Simulation summary

monoclinic K$_5$AuBr$_4$ in #12 | DD-PBE0 | calculated smallest direct gap 5.379 eV